{"formula": "hexagonal SiC", "sg": "P63mc", "case": "Te occupying the Si lattice site at a (4,4)-type quadruple Shockley fault lying in the (0001) plane, 4H polytype, Zhdanov numbers counted towards the Si face, charge 0", "xc": "PBEsol on r²SCAN geometries", "remark": "not checked against measurements", "ΔE_seg (site adjacent to the fault plane, nearest position, negative = segregation favored) [eV]": -0.145, "ΔE_seg (most favorable site near the fault, negative = segregation favored) [eV]": -0.305}
{"formula": "hexagonal Ru", "sg": "P63/mmc", "case": "Pt substituting for Ru at the unstable stacking fault for 1/3[1-100] slip on (0001)", "xc": "PBEsol on r²SCAN geometries", "remark": "not checked against measurements; the reference site may not be converged", "ΔE_seg (site adjacent to the fault plane, nearest position, negative = segregation favored) [eV]": -0.334}
{"formula": "hexagonal GaN", "sg": "P63mc", "case": "Se substituting for N at the I2 intrinsic stacking fault on (0001), charge +1", "xc": "DFT (r2SCAN)", "remark": "not checked against measurements", "dopant segregation energy at the site closest to the fault plane, taken from the side of the polar fault with the lower dopant energy, negative values meaning segregation is favored [eV]": -0.004, "dopant segregation energy at the most favorable site near the fault, taken from the side of the polar fault with the lower dopant energy, negative values meaning segregation is favored [eV]": -0.028}
{"formula": "cubic Cu", "sg": "Fm-3m", "case": "Co solute atom at an Cu lattice site, coherent TB on (111),", "xc": "RPBE on r²SCAN geometries", "remark": "not checked against measurements", "ΔE_seg (site adjacent to the fault plane, nearest position, negative = segregation favored) [eV]": 0.049, "ΔE_seg (most favorable site near the fault, negative = segregation favored) [eV]": -0.002}